the yttrium beryllium boride YBeB₂ (space group P6₃/mmc, #194) was studied in r2SCAN meta-GGA, where its computed electronic band gap equals 0.0 eV.

Within rev-vdW-DF2, Cd2TeSe (space group R3m) is found to have a net spin moment of 0.0 μB/atom.

the lanthanum rhodium phosphide LaRhP (space group P6₃/mmc, #194) was studied in DFT (PBEsol), where its ΔEf equals -1.3 eV per atom.

the lutetium magnesium carbide Lu₃MgC (space group Pm3̄m, #221) was studied in r2SCAN meta-GGA, where its mass density equals 8.28 g/cm3, its ΔE vs. competing phases equals -11 meV per atom, its cohesive energy equals 4.78 eV per atom and its DOS at the Fermi level equals 0.49 per eV per atom.

Within DD-r²SCANH with spin-orbit coupling, the cesium lithium hafnium telluride Cs₂Li₂HfTe₄ (space group C222, #21) is found to have a smallest vertical gap relative to the band gap Eg, both from DD-r2SCANH of 0.27 eV.

Within DD-r²SCANH with spin-orbit coupling, ilmenite magnesium metastannate is found to have a computed electronic band gap of 5.9 eV. Experimentally, MgSnO3 (phase not stated) has an optical gap of 3.38 eV (film, direct allowed, spray-deposited from 1:1 Mg:Sn solution, annealed at 500 C, Tauc plot).

Within spin-polarised G0W0@r²SCAN (with PBE+U's spin-orbit coupling added), Cr2O3 (space group R-3c) is found to have a conduction band edge spin splitting (r2SCAN+G0W0 with SOC) of 0.00 eV, an Eg (r²SCAN+G₀W₀+SOC) of 3.44 eV and a spin-orbit-corrected offset of the lowest empty d level above EC in single-shot GW starting from r2SCAN of 0.00 eV.

Within G0W0@r²SCAN, Li4ZrTiO6 (space group C2) is found to have a computed difference between the direct and fundamental G0W0 band gaps without excitonic effects of 0.07 eV.

Within HSE06 hybrid DFT, the sodium zinc gold oxide NaZnAuO₂ (space group P4/nmm, #129) is found to have a computed Eg^dir of 1.67 eV, a mass density of 6.12 g/cm3 and a ΔE vs. competing phases of 333 meV per atom.

ThCoH3 (space group Cmcm) was studied in DFT (PBEsol), where its V/N equals 10 Å³/atom.

Within r2SCAN meta-GGA, Na₂Ni₂O₄I (space group P1̄, #2) (remark: the magnetic order is undecided) is found to have a maximum atomic magnetic moment μ_max of 0.81 μ_B, a net magnetization of 0.00 T, a magnitude of the spin polarization at the Fermi level of 0.0 % and an E(lowest non-FM order) − E(FM) of -1 meV per magnetic atom.

KNaCoFe₂O₅ (space group P2₁, #4) was studied in r2SCAN meta-GGA, where its maximum atomic magnetic moment μ_max equals 3.49 μ_B, its net magnetization equals 0.00 T and its E(lowest non-FM order) − E(FM) equals -260 meV per magnetic atom.